Within DFT-PBEsol, Li3Zn (Fm-3m) is found to have a single-crystal elastic constant C44 of 21.89 GPa and a ν_VRH of 0.336. KSrBr3 (P4/mbm) was studied in PET-OMAD-S (machine-learned potential), where its single-crystal elastic constant C44 equals 6.31 GPa and its ν_VRH equals 0.330.